Q: What does PBE give for monoclinic TiHfSi2 in P21/m (+2.25% shear strain between [010] and [100])?
A: The density of states within about 0.2 eV of the Fermi level is 0.284 states/eV per atom, the energy relative to the unstrained cell is 2.146 meV/atom and the shear stress is 1.870 GPa.

Task: estimate the CHGNet 0.3.0 (machine-learned potential) result for orthorhombic AlMn2O4 in Imma (+1% biaxial strain in the (001) plane).
Answer: energy relative to the unstrained cell 0.858 meV/atom and mean in-plane stress, positive in tension 1.350 GPa